With r2SCAN+rVV10, we obtain for C$_{12}$H$_{4}$B$_{2}$Br$_{2}$Cl$_{4}$ (C2/c, no. 15) a nearest neighbours (C–H) of 1.08 Å, a nearest neighbours (C–C) of 1.39 Å, a nearest neighbours (C–B) of 1.55 Å, a nearest neighbours (C–Cl) of 1.71 Å and a nearest neighbours (B–Br) of 1.93 Å.

Calculations on Zn$_{13}$Cu$_{3}$ (Amm2, no. 38) with DFT-r2SCAN yield a nearest neighbours (Cu–Zn) of 2.57 Å and a nearest neighbours (Zn–Zn) of 2.58 Å.